Calculated properties

According to GGA-PBEsol, lithium calcium silicate (Li2CaSiO4) (Cm) has a maximum longitudinal piezoelectric constant e_33 of 0.74 C/m2, a maximum longitudinal piezoelectric coefficient d_33 of 13.1 pC/N, a maximum piezoelectric voltage constant g_33 of 104.7 mV m/N, a largest shear piezoelectric strain constant of 38.9 pC/N, a d_h of 1.6 pC/N and a largest squared coupling factor of the longitudinal thickness mode of 4.5 %.
At the GGA-PBEsol level, B2Nb3O12Rb3 (P31m) shows a maximum longitudinal piezoelectric constant e_33 of 4.17 C/m2, a maximum longitudinal piezoelectric coefficient d_33 of 42.1 pC/N, a maximum piezoelectric voltage constant g_33 of 122.3 mV m/N, a largest shear piezoelectric strain constant of 38.2 pC/N, a d_h of 27.4 pC/N and a largest squared coupling factor of the longitudinal thickness mode of 46.2 %.